PtCo$_{5}$ [No. 65]; PBEsol+DMFT; largest persistent d-electron local moment in the paramagnet: 0.853 μB; max. d-shell μ$_{inst}$: 1.650 μB; QP mass enhancement: 2.267
D019 InTi$_{3}$ [No. 194]; PBEsol+DMFT; largest persistent d-electron local moment in the paramagnet: 0.235 μB; max. d-shell μ$_{inst}$: 1.692 μB; QP mass enhancement: 1.302
VMo3N4 [P-6m2], +2.4% shear strain between [0001] and [1-100]; PBEsol+DMFT; largest persistent d-electron local moment in the paramagnet: 0.088 μB; max. d-shell μ$_{inst}$: 1.673 μB; QP mass enhancement: 1.130
AuCoFe$_{3}$Ti [No. 160]; PBEsol+DMFT; largest persistent d-electron local moment in the paramagnet: 1.674 μB; max. d-shell μ$_{inst}$: 2.300 μB; QP mass enhancement: 3.453